Calculated properties

In$_{5}$P$_{3}$AsSb [Cm] ((001)-plane biaxial strain: +0.75%) was studied in DFT (PBEsol), where its average volume per atom equals 28 Å^3/atom.
Within hybrid DFT (HSE06), IrRb$_{4}$O$_{4}$ [C2/m] is found to have an average volume per atom of 22 Å^3/atom.
quaternary Heusler SnNiCoMn ((001)-plane biaxial strain: -1%) was studied in DFT (PBEsol), where its average volume per atom equals 13 Å^3/atom.
Within vdW-DF2, Sr2Ru4Si3Ge [Amm2] is found to have an average volume per atom of 20 Å^3/atom.